DFT results

cubic Y₄SrBaO₈ in F-43m / DFT-LDA / energy of mixing from BaY2O4 and SrY2O4 in the Fd-3m structure: 3.287 meV/atom